DFT results

## Dy5Pd2Bi (I4/mcm), compare: mixture
LDA against the same mixture results
LDA energy relative to the mixture of competing phases: 6 meV/atom